DFT-r2SCAN run on δ-TiH2 [Fm-3m], +2% uniaxial strain along [110], other dimensions held finished: lowest optical phonon at the zone centre (negative if imaginary) = 1034 cm⁻¹
DFT-PBEsol run on Ga2 Mn1 Pt1 [No. 123] (remark: not the ground state) finished: lowest optical phonon at the zone centre (negative if imaginary) = 61.03 cm⁻¹
SevenNet-0 (machine-learned potential) run on Ge2 Mo5 Ti1 [No. 115] finished: lowest optical phonon at the zone centre (negative if imaginary) = 90.91 cm⁻¹
PET-OMat-S (machine-learned potential) run on Hf2Si5C7 [R3m] finished: lowest optical phonon at the zone centre (negative if imaginary) = 26.28 cm⁻¹
PET-OMAD-S (machine-learned potential) run on Ag1 In1 S2 [No. 156], constrained to the AgInSe2 lattice finished: lowest optical phonon at the zone centre (negative if imaginary) = 42.89 cm⁻¹
MACE-MPA-0 (machine-learned potential) run on Co1 Ni16 Ru1 [No. 12] finished: lowest optical phonon at the zone centre (negative if imaginary) = 131.4 cm⁻¹
rigid-ion Morse (force field) run on Gd2 Ni1 O5 Sr1 [No. 71] finished: lowest optical phonon at the zone centre (negative if imaginary) = -34.56 cm⁻¹
PET-OMat-S (machine-learned potential) run on C1 Ga2 V6 [No. 123] finished: lowest optical phonon at the zone centre (negative if imaginary) = 158.1 cm⁻¹
PET-OMat-S (machine-learned potential) run on NbNi2Al3 [P4/mmm] finished: lowest optical phonon at the zone centre (negative if imaginary) = 123.7 cm⁻¹
DFT-PBEsol run on M-carbon (C) finished: lowest optical phonon at the zone centre (negative if imaginary) = 474.4 cm⁻¹
DFT-HSE06 run on Ge1 Hf1 Ir1 Li1 [No. 216] finished: lowest optical phonon at the zone centre (negative if imaginary) = 167.7 cm⁻¹
PET-OMat-S (machine-learned potential) run on Ca6 Eu1 [No. 148] finished: lowest optical phonon at the zone centre (negative if imaginary) = 32.62 cm⁻¹
PET-MAD-S 1.6 (machine-learned potential) run on Ag1 Sb1 Sr1 [No. 187] finished: lowest optical phonon at the zone centre (negative if imaginary) = 41.37 cm⁻¹
SevenNet-0 (machine-learned potential) run on SrPdPO6 [P312] finished: lowest optical phonon at the zone centre (negative if imaginary) = 115.3 cm⁻¹
PET-MAD-S 1.6 (machine-learned potential) run on Ag8 In3 Sn1 [No. 160] finished: lowest optical phonon at the zone centre (negative if imaginary) = -39.75 cm⁻¹
DFT-r2SCAN run on Li4Au3Sb [I4/mmm] finished: lowest optical phonon at the zone centre (negative if imaginary) = 48.96 cm⁻¹
DFT-PBEsol run on Hf1 In1 Pd2 [No. 123], ε_biax = +1.6% in the (001) plane finished: lowest optical phonon at the zone centre (negative if imaginary) = 85.51 cm⁻¹
DFT-PBEsol run on As1 Bi1 Co2 S2 [No. 4] finished: lowest optical phonon at the zone centre (negative if imaginary) = 96.22 cm⁻¹
rigid-ion Morse (force field) run on Al3 Cr1 O8 Zn2 [No. 166] finished: lowest optical phonon at the zone centre (negative if imaginary) = 179.4 cm⁻¹
MACE-MPA-0 (machine-learned potential) run on Co7 Pt3 [No. 38] finished: lowest optical phonon at the zone centre (negative if imaginary) = 81.56 cm⁻¹
SevenNet-0 (machine-learned potential) run on Ba1 Cd1 Cu2 P2 [No. 164] finished: lowest optical phonon at the zone centre (negative if imaginary) = 62.86 cm⁻¹
DFT-HSE06 run on Au1 In5 La1 [No. 123] finished: lowest optical phonon at the zone centre (negative if imaginary) = 56.09 cm⁻¹
DFT-r2SCAN run on Co1 Ir2 Zn1 [No. 99] (remark: doubtful) finished: lowest optical phonon at the zone centre (negative if imaginary) = 116.6 cm⁻¹
PET-OMAD-S (machine-learned potential) run on Hg1 Lu1 Sn2 [No. 129] finished: lowest optical phonon at the zone centre (negative if imaginary) = 36.89 cm⁻¹